Calculated properties

an O vacancy near the interface of amorphous Al2O3 on amorphous InGa3Zn2O8, 0.7 Å into the amorphous Al2O3 from interface 1 / HISS (remark: one site in one model; one charge is only metastable; the same calculation in HSE06 missed its lab check) / transition level above valence band of amorphous InGa3Zn2O8 (+1/0) 4.08 eV
an O vacancy near the interface of amorphous HfO2 on amorphous InGa3Zn2O8, 0.9 Å into the amorphous HfO2 from interface 2, at a site bonded to 2 Hf + 1 Zn / TASK (remark: one site in one model; not converged with the cell's size; a lower structure may be missing; the same calculation in HSE06 missed its lab check) / transition level above valence band of amorphous InGa3Zn2O8 (+2/0) 2.62 eV